Computed values

PBEsol+DMFT at 600 K with a fixed double counting gives Mn5Ge [Cmmm, orthorhombic] a magnetic ions' share of the states at the poorer edge of the gap by DMFT, taken as 0 if there is no gap or a wide band sets it of 0.00 %.
derived from the RPA on a second structure type (on r²SCAN's orbitals) predicts that ScCoTe [F-43m, cubic] has an absolute RPA energy difference from the ZrBeSi-type form of 277 meV per atom.